Calculations on YCoGa (Pnma) with r2SCAN yield a compression modulus of 80 GPa.
With HSE06, we obtain for KFe4HC13O13 (Cc) a calculated energy gap of 2.70 eV.
Calculations on the 121Sb Mössbauer spectrum of LaSbO3 (P21/m) with r2SCAN+rVV10 yield a Sb IS vs. InSb of -0.58 mm/s, a Sb quadrupole interaction eQV_zz of 15.86 mm/s, a main component V_zz of the EFG tensor at Sb of -36.2 ×10²¹ V/m² and an asymmetry parameter η of the Sb EFG tensor of 0.06.
With r2SCAN, we obtain for LiRa2RuO6 (Fm-3m) a Ru–O nearest-neighbor distance of 1.89 Å, a Li–O nearest-neighbor distance of 2.22 Å and a Ra–O nearest-neighbor distance of 2.91 Å.